Calculated properties

| formula | system | functional | remark | energy change of the anion on relaxation from the neutral geometry [eV] |
|---|---|---|---|---|
| gaseous SnCl4(py) | name: tetrachloro(pyridine)tin | ωB97M-V//ωB97X-D3(BJ) | - | -1.32 |
| gaseous IO2 | name: iodine dioxide | ωB97M-V//ωB97X-D3(BJ) | - | -0.18 |
| gaseous MoO2Cl(NEtMe) | name: chloro(ethylmethylamido)dioxomolybdenum | ωB97M-V//ωB97X-D3(BJ) | - | -0.92 |
| gaseous CoI | name: cobalt monoiodide | ωB97M-V//ωB97X-D3(BJ) | a ground state's spin is unsure | -0.11 |
| gaseous Mo(allyl) | name: (allyl)molybdenum | ωB97M-V//ωB97X-D3(BJ) | a ground state's spin is unsure | -0.03 |
| gaseous NbI | name: niobium monoiodide | ωB97M-V//ωB97X-D3(BJ) | a ground state's spin is unsure | -0.16 |
| gaseous Mo(C2H4) | name: (ethylene)molybdenum | ωB97M-V//ωB97X-D3(BJ) | a ground state's spin is unsure; spin-contaminated | -0.01 |
| gaseous SbFBr | name: bromofluoroantimony | ωB97M-V//ωB97X-D3(BJ) | a ground state's spin is unsure | -0.18 |
| gaseous NiCp(OH) | name: (cyclopentadienyl)(hydroxo)nickel | ωB97M-V//ωB97X-D3(BJ) | - | -0.32 |
| gaseous CoCl2(SMe2) | name: dichloro(dimethyl sulfide)cobalt | ωB97M-V//ωB97X-D3(BJ) | - | -0.09 |
| gaseous MoI5 | name: molybdenum pentaiodide | ωB97M-V//ωB97X-D3(BJ) | - | -0.79 |
| gaseous RuOBr | name: bromooxoruthenium | ωB97M-V//ωB97X-D3(BJ) | a ground state's spin is unsure | -0.40 |
| gaseous BiF2 | name: bismuth difluoride | ωB97M-V//ωB97X-D3(BJ) | a ground state's spin is unsure | -0.10 |
| gaseous Al(acac)2 | name: bis(acetylacetonato)aluminium | ωB97M-V//ωB97X-D3(BJ) | a ground state's spin is unsure; spin-contaminated | -0.34 |
| gaseous RuMeCl2 | name: dichloro(methyl)ruthenium | ωB97M-V//ωB97X-D3(BJ) | - | -0.16 |
| gaseous VH3 | name: vanadium trihydride | ωB97M-V//ωB97X-D3(BJ) | - | -0.34 |
| gaseous ZrCpMe2 | name: (cyclopentadienyl)dimethylzirconium | ωB97M-V//ωB97X-D3(BJ) | a ground state's spin is unsure | -0.06 |
| gaseous ScCl2 | name: scandium dichloride | ωB97M-V//ωB97X-D3(BJ) | not a one-electron transition, so may not be a spectrum's first strong band | 0.00 |
| gaseous Zr(NH2) | name: amidozirconium | ωB97M-V//ωB97X-D3(BJ) | a ground state's spin is unsure; not a one-electron transition, so may not be a spectrum's first strong band | -0.07 |
| gaseous LaOF | name: fluorooxolanthanum | ωB97M-V//ωB97X-D3(BJ) | the ion may have a lower form | 0.05 |
| gaseous CrO(OH) | name: hydroxooxochromium | ωB97M-V//ωB97X-D3(BJ) | - | -0.25 |
| gaseous MoCl2(NCMe) | name: (acetonitrile)dichloromolybdenum | ωB97M-V//ωB97X-D3(BJ) | a ground state's spin is unsure | -0.44 |
| gaseous CoI(CO)2 | name: dicarbonyliodocobalt | ωB97M-V//ωB97X-D3(BJ) | spin-contaminated | -0.33 |
| gaseous Sn(NEtMe)3 | name: tris(ethylmethylamido)tin | ωB97M-V//ωB97X-D3(BJ) | - | -0.76 |